{"formula": "SrMg2Ag9", "sg": "R-3m", "xc": "r²SCAN", "mean Bader basin volume (Sr) [Å³]": 19.5, "mean Bader basin volume (Mg) [Å³]": 9.3, "mean Bader basin volume (Ag) [Å³]": 22.9}
{"formula": "C13H20N2O", "sg": "#2", "xc": "r²SCAN+rVV10", "mean Bader basin volume (C) [Å³]": 8.7, "mean Bader basin volume (H) [Å³]": 6.1, "mean Bader basin volume (O) [Å³]": 17.6, "mean Bader basin volume (N) [Å³]": 11.3}
{"formula": "Nb5In", "sg": "#65", "xc": "r²SCAN", "mean Bader basin volume (Nb) [Å³]": 18.0, "mean Bader basin volume (In) [Å³]": 21.1}
{"formula": "Ca2RuIrGe2", "sg": "#72", "xc": "r²SCAN", "mean Bader basin volume (Ca) [Å³]": 14.8, "mean Bader basin volume (Ru) [Å³]": 19.3, "mean Bader basin volume (Ir) [Å³]": 22.0, "mean Bader basin volume (Ge) [Å³]": 25.8}
{"formula": "Th2Mn12P7", "sg": "#174", "xc": "r²SCAN", "mean Bader basin volume (Th) [Å³]": 20.2, "mean Bader basin volume (Mn) [Å³]": 11.5, "mean Bader basin volume (P) [Å³]": 18.1}
{"formula": "BaScF5", "sg": "#15", "xc": "r²SCAN", "mean Bader basin volume (Ba) [Å³]": 22.2, "mean Bader basin volume (Sc) [Å³]": 8.1, "mean Bader basin volume (F) [Å³]": 13.0}
{"formula": "KTlBaCl6", "sg": "P-31c", "xc": "r²SCAN+rVV10", "mean Bader basin volume (K) [Å³]": 21.7, "mean Bader basin volume (Tl) [Å³]": 17.6, "mean Bader basin volume (Ba) [Å³]": 28.6, "mean Bader basin volume (Cl) [Å³]": 35.8}
{"formula": "YInO3", "sg": "#62", "xc": "r²SCAN", "mean Bader basin volume (Y) [Å³]": 12.6, "mean Bader basin volume (In) [Å³]": 11.3, "mean Bader basin volume (O) [Å³]": 13.6}
{"formula": "LaCuTe2", "sg": "#14", "xc": "r²SCAN+rVV10", "mean Bader basin volume (La) [Å³]": 22.8, "mean Bader basin volume (Cu) [Å³]": 15.8, "mean Bader basin volume (Te) [Å³]": 36.2}
{"formula": "YInS2", "sg": "#160", "xc": "r²SCAN+rVV10", "mean Bader basin volume (Y) [Å³]": 14.3, "mean Bader basin volume (In) [Å³]": 28.2, "mean Bader basin volume (S) [Å³]": 29.7}
{"formula": "Cu3Si", "sg": "#47", "xc": "r²SCAN", "mean Bader basin volume (Cu) [Å³]": 11.3, "mean Bader basin volume (Si) [Å³]": 13.2}
{"formula": "KLi(NH2)2", "sg": "#62", "xc": "r²SCAN+rVV10", "mean Bader basin volume (K) [Å³]": 19.0, "mean Bader basin volume (Li) [Å³]": 3.2, "mean Bader basin volume (N) [Å³]": 18.6, "mean Bader basin volume (H) [Å³]": 4.0}
{"formula": "TlNiMnSe3", "sg": "#11", "xc": "r²SCAN", "mean Bader basin volume (Tl) [Å³]": 30.4, "mean Bader basin volume (Ni) [Å³]": 12.4, "mean Bader basin volume (Mn) [Å³]": 11.0, "mean Bader basin volume (Se) [Å³]": 28.7}
{"formula": "Ca6Au5As", "sg": "#71", "xc": "r²SCAN", "mean Bader basin volume (Ca) [Å³]": 13.8, "mean Bader basin volume (Au) [Å³]": 32.9, "mean Bader basin volume (As) [Å³]": 34.8}
{"formula": "Ba2Ca2BiAsO", "sg": "#107", "xc": "r²SCAN+rVV10", "mean Bader basin volume (Ba) [Å³]": 29.9, "mean Bader basin volume (Ca) [Å³]": 13.9, "mean Bader basin volume (Bi) [Å³]": 52.3, "mean Bader basin volume (As) [Å³]": 45.0, "mean Bader basin volume (O) [Å³]": 17.0}
{"formula": "Mg14CrZn", "sg": "#38", "xc": "r²SCAN", "mean Bader basin volume (Mg) [Å³]": 13.1, "mean Bader basin volume (Cr) [Å³]": 51.3, "mean Bader basin volume (Zn) [Å³]": 37.3}
{"formula": "Mn3RhP2", "sg": "#26", "xc": "r²SCAN", "mean Bader basin volume (Mn) [Å³]": 10.8, "mean Bader basin volume (Rh) [Å³]": 15.8, "mean Bader basin volume (P) [Å³]": 16.1}
{"formula": "Ca2Zn4Ga3Ge", "sg": "P-4m2", "xc": "r²SCAN", "mean Bader basin volume (Ca) [Å³]": 14.5, "mean Bader basin volume (Zn) [Å³]": 18.3, "mean Bader basin volume (Ga) [Å³]": 21.4, "mean Bader basin volume (Ge) [Å³]": 22.9}
{"formula": "RbAg2PSe3S", "sg": "Cm", "xc": "r²SCAN+rVV10", "mean Bader basin volume (Rb) [Å³]": 25.1, "mean Bader basin volume (Ag) [Å³]": 23.0, "mean Bader basin volume (P) [Å³]": 13.8, "mean Bader basin volume (Se) [Å³]": 29.6, "mean Bader basin volume (S) [Å³]": 26.1}
{"formula": "ordered V2Ga0.5Al0.5", "sg": "#65", "xc": "r²SCAN", "mean Bader basin volume (V) [Å³]": 13.2, "mean Bader basin volume (Ga) [Å³]": 17.4, "mean Bader basin volume (Al) [Å³]": 14.2}
{"formula": "Rb3Al2As3", "sg": "#11", "xc": "r²SCAN+rVV10", "mean Bader basin volume (Rb) [Å³]": 29.0, "mean Bader basin volume (Al) [Å³]": 7.7, "mean Bader basin volume (As) [Å³]": 43.2}
{"formula": "BiSb3Te6", "sg": "#166", "xc": "r²SCAN+rVV10", "mean Bader basin volume (Bi) [Å³]": 26.9, "mean Bader basin volume (Sb) [Å³]": 25.9, "mean Bader basin volume (Te) [Å³]": 38.3}
{"formula": "BiIBr4", "sg": "#15", "xc": "r²SCAN+rVV10", "mean Bader basin volume (Bi) [Å³]": 22.0, "mean Bader basin volume (I) [Å³]": 43.5, "mean Bader basin volume (Br) [Å³]": 36.9}
{"formula": "Ti3Zn2N", "sg": "P4132", "xc": "r²SCAN", "mean Bader basin volume (Ti) [Å³]": 10.8, "mean Bader basin volume (Zn) [Å³]": 17.6, "mean Bader basin volume (N) [Å³]": 11.8}